- transport of a substitutional P atom with an accompanying vacancy on the Al sublattice along the Σ3 (112)[1-10] symmetric tilt grain boundary of CsCl-prototype IrAl: r²SCAN (remark: not checked against measurements) segregation energy referenced to the identical defect in bulk IrAl (negative values favor segregation) -1.11 eV